Within PBE+D3(BJ), the Nb_Ta defect in TaMoS2Se2 [P3m1, No. 156] (substitution level 1/4) (remark: doubtful) is found to have a mean density of states in a window of roughly ±0.4 eV centred on EF of 0.360 states/eV per atom.
Within PBE, the neutral V_Si defect (next to 4 Mo, 5 Si and 1 W) in NbWMoSi6 [I4mm, No. 107] (supercell of 36 atoms) is found to have a mean density of states in a window of roughly ±0.4 eV centred on EF of 0.344 states/eV per atom.
As substituting for Si (next to 4 Co) in Co2NiSi6 [P-3m1] (4.17% As) was studied in PBEsol (remark: doubtful), where its mean density of states in a window of roughly ±0.4 eV centred on EF equals 0.215 states/eV per atom.
TiMo3C2N2 [P-3m1, No. 164] was studied in PBEsol, where its mean density of states in a window of roughly ±0.4 eV centred on EF equals 0.370 states/eV per atom.
Within PBEsol, the neutral Ga_B defect (site 2 of 5) in Lu2AlGaB8 [Amm2, No. 38] (supercell of 24 atoms) is found to have a mean density of states in a window of roughly ±0.4 eV centred on EF of 0.145 states/eV per atom.
Within PBEsol, the F_O defect in rutile rhodium(IV) oxide (6.25% F-doped) (remark: doubtful: the average over energy may be far from the value at the Fermi level itself, and can even change the other way) is found to have a mean density of states in a window of roughly ±0.4 eV centred on EF of 0.554 states/eV per atom.
SiSn [Pmma, No. 51] was studied in r²SCAN, where its mean density of states in a window of roughly ±0.4 eV centred on EF equals 0.065 states/eV per atom.
VNb2N3 [P-62m, No. 189] was studied in PBE, where its mean density of states in a window of roughly ±0.4 eV centred on EF equals 0.169 states/eV per atom.
Ru3IrO8 [P2/m, No. 10] was studied in PBEsol, where its mean density of states in a window of roughly ±0.4 eV centred on EF equals 0.591 states/eV per atom.
The Hf_Ta defect in TaNbCo4 [F-43m, No. 216] (substitution level 1/4) was studied in SCAN, where its mean density of states in a window of roughly ±0.4 eV centred on EF equals 0.921 states/eV per atom, its net spin magnetisation per cell equals 22.99 μ_B and its largest on-site spin moment equals 1.369 μ_B.
Si2Ge3C7 [Cm, No. 8] was studied in r²SCAN, where its mean density of states in a window of roughly ±0.4 eV centred on EF equals 0.110 states/eV per atom.
Within rSCAN, Sn2GeSi5C4 [Pm] is found to have a mean density of states in a window of roughly ±0.4 eV centred on EF of 0.172 states/eV per atom.
Within PBE, Sb substituting for Pb in Ag5Pb2O6 [P-31m] (1 in 4) is found to have a mean density of states in a window of roughly ±0.4 eV centred on EF of 0.100 states/eV per atom.
D019 YAl3 [P63/mmc] was studied in PBEsol, where its mean density of states in a window of roughly ±0.4 eV centred on EF equals 0.335 states/eV per atom.
A neutral Br vacancy (site 2 of 2) in Ru2Cl3Br3 [Amm2] (32-atom cell) was studied in r²SCAN (remark: doubtful), where its mean density of states in a window of roughly ±0.4 eV centred on EF equals 0.542 states/eV per atom.
The Cd_Sn defect (site 2 of 2) in Ag3Zn3Sn2 [Pmm2, No. 25] (substitution level 1/8) was studied in r²SCAN, where its mean density of states in a window of roughly ±0.4 eV centred on EF equals 0.271 states/eV per atom.
The Ga_Al defect (14-fold site) in Ni3CuAl4 [R-3m, No. 166] (25% Ga-doped) was studied in MS2, where its mean density of states in a window of roughly ±0.4 eV centred on EF equals 0.329 states/eV per atom.
Within PBEsol, a neutral Nb vacancy (site 1 of 2) in NbSiC2 [P3m1] (32-atom cell) is found to have a mean density of states in a window of roughly ±0.4 eV centred on EF of 0.245 states/eV per atom.
W2GeSi3 [Amm2, No. 38] was studied in LAK, where its mean density of states in a window of roughly ±0.4 eV centred on EF equals 0.116 states/eV per atom.
ZrTi3N4 [C2/m] was studied in r²SCAN, where its mean density of states in a window of roughly ±0.4 eV centred on EF equals 0.395 states/eV per atom.
A neutral Pd vacancy in PdAu [R-3m] (32-atom cell) was studied in PBE (remark: doubtful), where its mean density of states in a window of roughly ±0.4 eV centred on EF equals 0.625 states/eV per atom.
Within RPBE, Ti5Ge3 [P63/mcm, No. 193] is found to have a mean density of states in a window of roughly ±0.4 eV centred on EF of 0.712 states/eV per atom.
Hf3NiSi4 [Pm, No. 6] was studied in MS2, where its mean density of states in a window of roughly ±0.4 eV centred on EF equals 0.466 states/eV per atom.
Within rSCAN, the Pb_Hf defect (next to 3 C and 3 N) in CrHf2CN2 [P3m1, No. 156] (25% Pb-doped) is found to have a mean density of states in a window of roughly ±0.4 eV centred on EF of 0.131 states/eV per atom, an electron spin polarization in an energy window around EF of 0.72 %, a net spin magnetisation per cell of 4.937 μ_B and a largest on-site spin moment of 2.582 μ_B.